CoBr⁻ formation by gas-phase elimination of atomic O from CoOBr⁻ by ωB97M-V//ωB97X-D3(BJ) (remark: not checked against measurements; unsure, as CCSD(T) disagrees; a ground state's spin is unsure) => D(0 K) 5.40 eV
gas-phase dissociation ZnEt(NHMe)⁺ → Zn(NHMe)⁺ + C2H5 by ωB97M-V//ωB97X-D3(BJ) (remark: not checked against measurements; a ground state's spin is unsure) => D(0 K) 2.94 eV
fragmentation of gaseous GaClI⁺ to GaI⁺ and a neutral Cl atom by ωB97M-V//ωB97X-D3(BJ) (remark: not checked against measurements) => D(0 K) 3.50 eV
gas-phase dissociation CuCl(py)⁺ → Cu(py)⁺ + Cl, py: pyridine by ωB97M-V//ωB97X-D3(BJ) (remark: not checked against measurements; the double hybrid and the other functionals disagree) => D(0 K) 1.92 eV